DFT results

## TiN(111), with a full layer of O in the places of the next N, and H on one O in three, reaction O-H* + Ru(cymene)(chd) → O-Ru(cymene)(chd·H)* (Ru(cymene)(chd) = (1,3-cyclohexadiene)(p-cymene)ruthenium), 0.93 nm² cell
optB88-vdW//r²SCAN+rVV10 results
remark: r2SCAN+rVV10 missed its lab check on barriers; a higher saddle may lie on the way; crowded by its periodic images
ETS − EIS, with the adsorbed state as initial state (IS): 1.18 eV
transition-state energy relative to the separated reactants: -0.35 eV

## a-HfO2 slab with 6.7 surface OH per nm², reaction O-H* + Hf(NMe2)4 → O-Hf(NMe2)3* + HNMe2 (Hf(NMe2)4 = tetrakis(dimethylamido)hafnium) at a full inhibitor layer of pyrrole (bound by pyrrole + OH* → C4H4N* + H2O; 3.3 per nm²), less one molecule per cell,, 1.19 nm² supercell
HSE06-D3(BJ)//r²SCAN+rVV10 results
remark: not checked against measurements; one patch of a glass that a learned potential made; the top may be a constrained point on the way into the layer
ETS − EIS, with the adsorbed state as initial state (IS): 0.36 eV